When triclinic Cu₃AgN₄C₄O₄ in P1̄ is calculated with TM (remark: doubtful: it includes the strain energy of another functional's geometry), the ΔH_f is 0.4 eV per atom.

When rhombohedral YScCSe in R3m is calculated with GGA-PBEsol, the ΔH_f is -1.2 eV per atom.